First-principles data

CuBaAsS4 (I-4) by r2SCAN + spin-orbit coupling -> SOC-corrected r2SCAN band gap 1.28 eV
TlBiCu2Cl6 (R-3) by r2SCAN+rVV10 -> conduction-band density-of-states effective mass 0.78 m₀, N_c at 300 K 1.7e+19 per cm³, splitting between the lowest and second-lowest conduction bands 0.37 eV, hole effective mass m_p* 7.7 m₀, hole density-of-states effective mass 13 m₀, N_v at 300 K 1.2e+21 per cm³
CoFeZrHf (F-43m) by DFT (r2SCAN) -> shear modulus 73.6 GPa, modulus of elasticity in tension 189 GPa, ν 0.28, D_calc 9.97 g/cm³, K 145 GPa, universal anisotropy index (5G_V/G_R + K_V/K_R − 6) 0.19
CoRhAs (P4/nmm) by DFT (r2SCAN) -> ρλ along the worst axis 31.3 ×10⁻¹⁶ Ω m²